Computed values

ordered VSn0.75Ge0.25H (space group No. 187) by DFT-PBE => density of states within about 0.4 eV of the Fermi level 0.751 states/eV per atom, energy of mixing from VSnH and VGeH in the P-6m2 structure 22.18 meV/atom